Computed values

compound, space group, case, functional, remark, result
YScIn2N4, Cm, [001]–[010] shear strain: +4.5%, DFT-PBE, doubtful, harmonic average of the effective mass of holes over crystal directions 0.573 mₑ
ordered Cd0.875Zn0.125S, P3m1, -0.8% (11-20) biaxial strain, DFT (LDA), -, harmonic average of the effective mass of holes over crystal directions 0.302 mₑ; E_strained − E_unstrained 0.841 meV/atom; direction-averaged in-plane stress σ_ip (positive for tension) -0.706 GPa
HfGeSi2O8, Pm, -1.5% (010) biaxial strain, DFT-PBEsol, -, harmonic average of the effective mass of holes over crystal directions 1.545 mₑ; E_strained − E_unstrained 6.625 meV/atom; direction-averaged in-plane stress σ_ip (positive for tension) -7.396 GPa
PbHfO2F2, R3m, -, WC, -, harmonic average of the effective mass of holes over crystal directions 3.089 mₑ
NaGe3P3, Pmc21, -2% (001) biaxial strain, PBE+D3, doubtful, harmonic average of the effective mass of holes over crystal directions 0.799 mₑ
KLi6BiO6, R-3m, -, DFT-PBEsol, -, harmonic average of the effective mass of holes over crystal directions 1.685 mₑ
MgZnTi2O6, C2/c, -, DFT (r2SCAN), -, harmonic average of the effective mass of holes over crystal directions 3.536 mₑ
LaAlZrO5, Amm2, at 6 GPa, WC, doubtful, harmonic average of the effective mass of holes over crystal directions 4.133 mₑ
Tl6SeO6, R-3, on the lattice of Tl6TeO6, DFT-PBE, -, harmonic average of the effective mass of holes over crystal directions 0.948 mₑ
BaPbSn2O6, Imm2, -, DFT-PBEsol, -, harmonic average of the effective mass of holes over crystal directions 2.342 mₑ
CsCNS, Pnma, "+1% biaxial strain in the (001) plane, other dimensions held", PBE+D3(BJ), -, harmonic average of the effective mass of holes over crystal directions 5.035 mₑ
NaMg2Ta3O10, P4/mmm, -, DFT-PBE, -, harmonic average of the effective mass of holes over crystal directions 1.822 mₑ
MgLa2O4, I4/mmm, "ε_[110] = +2.4%, uniaxial", PBE+rVV10L, doubtful, harmonic average of the effective mass of holes over crystal directions 1.711 mₑ
AlB5N6, Amm2, under an applied pressure of 3 GPa, LAK, doubtful, harmonic average of the effective mass of holes over crystal directions 1.138 mₑ
GeSi2O6, C222, constrained to the SnSi2O6 lattice, vdW-DF-cx, doubtful, harmonic average of the effective mass of holes over crystal directions 3.422 mₑ
NbWReS6, -, 2D form, DFT (r2SCAN), doubtful, harmonic average of the effective mass of holes over crystal directions 6.471 mₑ